At the transition-state theory on HSE06-D3(BJ)//r²SCAN+rVV10 with a ωB97M-V cluster correction level, the etch step (*O)SiF3 + HF(g) + HF(g) → *OH + HF(g) + SiF4(g) (HF breaking the last Si-O back bond, with a second HF as the proton's relay; once the site has reacted with 1 HF) on amorphous SiO2 with 4.1 F per nm² (at the Si that starts bonded to F at 1.56, F at 1.57, F at 1.57 and O at 1.61 Å, whose 1.61 Å bond breaks, 1.45 nm² cell) (remark: r2SCAN+rVV10 missed its lab check on barriers; one patch of a glass that a learned potential made; one site of one small amorphous model; the surface is metastable, as it has a lower form) shows a log₁₀[k(25 °C)/s⁻¹] for reaction from the adsorbed complex of -1.7, a log₁₀[k(250 °C)/s⁻¹] for reaction from the adsorbed complex of 3.7 and a log₁₀[k(600 °C)/s⁻¹] for reaction from the adsorbed complex of 6.5.

According to transition-state theory on HSE06-D3(BJ)//r²SCAN+rVV10 with a CCSD(T) cluster correction, the etch step (*Si)Si(OH)3 + H2O(g) + H2O(g) → *SiH + H2O(g) + Si(OH)4(g) (H2O breaking the last Si-Si back bond, with a second H2O as the proton's relay; once the site has reacted with 2 H2O) on H-Si(111) surface with each top Si atom singly terminated (computational cell spanning 1.15 nm² in the surface plane) (remark: r2SCAN+rVV10 missed its lab check on barriers) has a log10 of the rate constant of crossing the barrier in s⁻¹ (from an intermediate, 25 °C) of -13.0, a log10 of the rate constant of crossing the barrier in s⁻¹ (from an intermediate, 250 °C) of -2.8 and a log10 of the rate constant of crossing the barrier in s⁻¹ (from an intermediate, 600 °C) of 2.6.

At the transition-state theory on RPBE//r²SCAN+rVV10 level, the etch step (*Si)SiH3 + *Ge-H → *Si + *Ge + SiH4(g) (SiH4 leaving, with a neighbour's H; once the site has reacted with 2 H2) on (100) surface of Si0.5Ge0.5 in the 2×1 reconstruction with one H at each end of every dimer (Si site with initial bond lengths Si–H 1.48, 1.48, 1.49 Å and Si–Si 2.35 Å, 2.35 Å bond cleaved, 1.22 nm² cell) (remark: r2SCAN+rVV10 missed its lab check on barriers; one random arrangement of the alloy) shows a log10(k/s⁻¹) for barrier crossing at 25 °C of -7.2, a log10(k/s⁻¹) for barrier crossing at 250 °C of 2.2 and a log10(k/s⁻¹) for barrier crossing at 600 °C of 7.2.